{"compound": "hydroxylated m-HfO2(001) at a bridging OH coverage of 7.6 nm⁻²", "system": "surface O atom (bonded to 2 Hf, and to N of the adsorbate; accepting an H bond from O; 0.2 Å below the adsorbate-free surface's top heavy atom) beside reacted NF3 (split into NO (with O from the slab, on O) and 3 × F (on Hf)), at a coverage of 0.95/nm²", "method": "HSE06 ΔSCF on r2SCAN+rVV10 geometries", "remark": "its lab check passed, but had no case like this; other products may be lower; less sure, as electrons probably drifted into a level that the hole pulls down", "O 1s core ionization energy (relative to the vacuum level of the surface with no adsorbate, calibrated using one experimental peak) [eV]": 536.80, "EB(O 1s) − EB(substrate O 1s) [eV]": 1.49}